First-principles data

We ran r2SCAN+rVV10 on the reaction Hf-N + H2O → Hf-OH + H-N of one molecule with one Hf-N bond in Hf₂Si₂O₅N₂ with an amorphous structure (at one 2.12 Å bond picked as typical, with the attacked Hf bonded to 3 O and 2 N, and the leaving N to 1 Si and 2 Hf at angles of 99° and 135° to the bond, with the molecule beside it, before it reacts) (remark: a learned potential made the glass) and found that its leaving-group distance d(Hf–N_lg) at the attacked Hf is 2.20 Å, its distance between the attacked Hf and the O of the molecule is 2.23 Å, its internuclear distance r from the transferred H to the O of the attacking molecule is 0.97 Å and its distance between the leaving N and the transferred H is 2.89 Å.